DFT results

MgZnO₂ (space group R3̄m, rhombohedral), (112̄0) surface, 9.0 Å film by GGA-PBE => ionization energy 4.4 eV
CoNiGeSi (space group P21), (001) surface, 4.6 Å film by GGA-PBEsol (remark: doubtful: it includes the strain energy of another functional's geometry) => surface energy γ 1.4 J m-2
Zr2TiN3 (space group P-3m1), neutral Zr vacancy, 24-atom cell by r²SCAN => density of states within about 0.4 eV of the Fermi energy 0.315 states/eV per atom
Cu₂InAlO₄ (space group P3̄m1, trigonal), (112̄0) surface, 4.6 Å film by SevenNet-0 (machine-learned potential) => surface energy γ 0.8 J m-2
Ga₃V₃N₈ (space group P6̄, hexagonal) by AM05 (remark: doubtful) => density of states within about 0.4 eV of the Fermi energy 0.151 states/eV per atom
RbAlO₂ (rubidium aluminate) (space group Pna2₁, orthorhombic), (100) surface, 8.5 Å film by GGA-PBEsol => EA 0.7 eV
W₂Se₃S (space group Cm, monoclinic), nanosheet, 1 layer by optB86b-vdW (remark: doubtful) => ionization energy 5.5 eV
V5S4 (space group I4/m), Te substituting for S, 1 in 12 by GGA-PBE => density of states within about 0.4 eV of the Fermi energy 0.673 states/eV per atom
Ta₄Co₈Al₃Ag (space group I4/mmm, tetragonal) by GGA-PBE => net spin moment 0.3 μB/atom
Ga₅AlP₆ (space group Cm, monoclinic), (010) surface, 17.3 Å film by HSE06@PBE => computed direct gap E_g,dir 2.307 eV
Ge₂InSbSe₅ (space group P3m1, trigonal), Si replacing Sb, 1 in 4 by rev-vdW-DF2 => unit-cell edge length a 3.952 Å, lattice parameter c 16.43 Å, ⟨d⟩ from the doped site to its 6 NNs 2.800 Å, per-atom volume change ΔV/V_0 -0.993 %
ScAlN₂ (space group Pmn2₁, orthorhombic) by r²SCAN => V/N 12 Å3/atom
C (carbon) (space group Fd3̄m, cubic) by GGA-PBEsol => computed largest eigenvalue gap in the neighborhood of the Fermi level 4.034 eV, computed energy separation between the highest filled and lowest empty states 4.034 eV [experiment: band gap = 5.4 eV (diamond, 298 K)]
CoAg (space group P6̄m2, hexagonal) by EAM (force field) (remark: without LO-TO splitting) => top zone-centre optical mode 237 cm⁻¹
h-magnesium oxide, (101̄0) surface, 18.1 Å film by LDA => EA 2.5 eV [experiment: MgO (rocksalt, Fm-3m): electron affinity = 0.85 eV (300 K)]
GeSnSTe (space group R3m, rhombohedral), (112̄0) surface, 8.3 Å film by LDA (remark: doubtful: it includes the strain energy of another functional's geometry) => surface energy γ 0.4 J m-2